DFT (PBEsol) gives Ta3Nb3C4N2 (C2) a DOS within ~0.4 eV of EF of 0.426 states/eV per atom.